selenium(IV) oxide in #19, pressurized to 3 GPa by r2SCAN0 → calculated band gap 5.90 eV
Sr3MgFe2O9 in P-3m1, -4.5% biaxial strain in the (0001) plane by DD-RSH-CAM → calculated band gap 0.63 eV
C₄H₄I₂ZnN₂ in #74, pressurized to 1.5 GPa by HSE06+D3(BJ) → calculated band gap 2.36 eV
Cr3Zn in Cmmm, on the lattice of Cr3Cu by rev-vdW-DF2 → calculated band gap 0.00 eV
TaSn₂Pt₂Se₁₀ in #164, +1.6% [11̄00] uniaxial strain by HSE06+D3(BJ) → calculated band gap 0.00 eV
Mg₂Cd₂HgTe₅ in #8, (001)-plane biaxial strain: +2%, cell clamped out of plane by HSE06 → calculated band gap 1.59 eV
CuRhF₆ in #147 by PBEsol (remark: doubtful: so small a gap may close between the k-points) → calculated band gap 0.05 eV
MoIr in #62, uniaxial strain ∥ [001]: -3%, transverse dimensions constant by PBEsol → calculated band gap 0.00 eV; vs lab value: unstrained MoIr (Pmma): band gap 0 eV (a metal, no gap)
Cd₃HgS₂Se₂ in #160, (112̄0) in-plane biaxial strain of +1.6% by HSE06 → calculated band gap 1.05 eV
SrSn₃Ti₄O₁₂ in #38, -1% [010] uniaxial strain by M06-SX → calculated band gap 2.83 eV
Co₂AuAl₄ in #44 by r2SCAN+rVV10 → calculated band gap 0.00 eV
CoReAs₂ in #194 by HSE06 → calculated band gap 0.00 eV